DFT-LDA gives CaZn4Si3 (calcium zinc silicide) in P4/mmm, tetragonal a near-Fermi-level density of states (DOS, window half-width ≈ 0.4 eV) of 0.200 states/eV per atom.
PBEsol+SOC predicts that Ti incorporated on the Y sublattice in 3R delafossite YCuO2 (1-in-7 replacement) has a net spin magnetic moment per cell of 0.999 Bohr magnetons, a largest on-site spin moment of 0.760 Bohr magnetons and a largest single-atom μ_orb (magnitude) of 0.004 Bohr magnetons.
r2SCAN-L predicts that the MoCS (010) surface in Cmc21, orthorhombic (20.2 Å thin film) has an electron work function of 4.76 eV.
r2SCAN meta-GGA gives a (11-20) film of InAl2NAs2 (about 8 Å thick (on the ordered crystal's own axes)) an ionisation energy of 5.53 eV.
r2SCAN meta-GGA gives Mn incorporated on the Mg sublattice in orthorhombic magnesium silicon nitride (1-in-8 replacement) a ΔE_sub of 1.42 eV.
r2SCAN meta-GGA gives the (100) facet of Hf2Ir intermetallic in I4/mmm, tetragonal (8.1 Å thin film) a γ_surf of 2.56 J/m^2.
PET-OMat-S (machine-learned potential) predicts that Sc2Au4ZnGa intermetallic in R-3m, rhombohedral has a shear modulus (VRH average) of 15.08 GPa, a VRH-averaged elastic modulus E of 43.20 GPa, a stiffness matrix element C11 of 138.5 GPa, a stiffness matrix element C12 of 94.34 GPa, a stiffness matrix element C13 of 85.23 GPa and a stiffness matrix element C33 of 146.2 GPa.
WC predicts that Cs2Ni3Te4 (cesium nickel telluride) in Fmmm, orthorhombic (remark: doubtful: it includes the strain energy of another functional's geometry) has a formation energy of -0.38 eV atom⁻¹.
r2SCAN meta-GGA predicts that Ir incorporated on the Co sublattice in ScHfRuCo intermetallic in F-43m, cubic (1-in-8 replacement) (remark: doubtful: the cells may be in different spin or electronic states, so their differences needn't come from the stated change) has a ΔE_sub of -2.61 eV.
MACE-MPA-0 (machine-learned potential) predicts that a neutral Pt vacancy (site 2 of 4) in Mg2Pt9Ga in P4/mmm (24-atom cell, from the pure elements) has a formation enthalpy of 1.40 eV.
DFT (PBEsol) predicts that a neutral Se-on-Sn antisite defect in a sheet of Sn2TeSe6 (calculated in a cell of 27 atoms) has an EA of 5.02 eV.
PET-OMat-S (machine-learned potential) predicts that Sc4CBiPb in Cmcm has a formation energy of -0.68 eV atom⁻¹.
r2SCAN meta-GGA predicts that Ba2MgAu intermetallic in R3m, rhombohedral has a calculated band gap Eg of 0.00 eV.
DFT (PBEsol) gives the (110) surface of CoPt3Cu2 in Pmm2 (6.5 Å film) a total magnetic moment per atom of 0.48 μ_B/atom.
r2SCAN meta-GGA predicts that a neutral Ni-on-Cu antisite defect (next to 8 Co, 2 Cu and 2 Ni) in Co5Ni3Cu2 intermetallic in Pm, monoclinic (calculated in a cell of 40 atoms) has a near-Fermi-level density of states (DOS, window half-width ≈ 0.4 eV) of 0.897 states/eV per atom, a spin polarisation near the Fermi level of -70.11 %, a net spin magnetic moment per cell of 46.47 Bohr magnetons and a largest on-site spin moment of 2.006 Bohr magnetons.
MS0 gives Ba3Hf3As5P in Cm a near-Fermi-level density of states (DOS, window half-width ≈ 0.4 eV) of 0.158 states/eV per atom.